PBEsol run on Ru₃Co (C2/m), (001) surface plane, 4.6 Å film finished: mean NN distance = 2.495 Å, distance between the top and bottom atomic planes of the slab = 2.759 Å, shortest nearest-neighbor distance = 2.490 Å
PBE run on SnGeSeTe (R3m) finished: lattice parameter along the a axis = 4.240 Å, c = 21.71 Å, density ρ = 5.864 g/cm3, mean NN distance = 2.865 Å, shortest nearest-neighbor distance = 2.862 Å
r2SCAN+D3(BJ) run on tellurobismuthite (bismuth telluride), nanosheet, 2 layers finished: mean NN distance = 3.097 Å, z_max − z_min of the atomic positions = 18.02 Å, mean interlayer spacing ⟨d⟩ = 10.49 Å
CHGNet 0.3.0 (machine-learned potential) run on ruthenium (Fm-3m), (111) surface plane, 19.6 Å film finished: surface energy per unit area = 1.6 J m-2